At the r2SCAN meta-GGA level, one B atom captured by the V monovacancy in vanadium(IV) carbide (VC) (Fm-3m, #225) (B next to 4 C, host C displaced off the lattice sites) (remark: run without spin, though r2SCAN would give the crystal moments) shows a shortest boron-carbon distance of 1.64 Å, a B offset from the closest perfect-lattice V position (a vacancy) of 0.73 Å and a B displacement from the center of the nearest C vacancy of 2.5 Å.